DFT results

Calculations on an O interstitial in melt-quenched amorphous Hf₃₃.₃₃O₆₆.₆₇ with HSE06 hybrid DFT (remark: this method missed its lab check; a learned potential made the glass) yield a 1σ site-to-site variation in the vertical trap level above EV, charge state change +1 to 0 of 0.51 eV, a 1σ site-to-site variation in the vertical trap level above EV, charge state change -1 to -2 of 0.29 eV and a 1σ site-to-site variation in the vertical trap level above EV, charge state change -2 to -1 of 0.12 eV.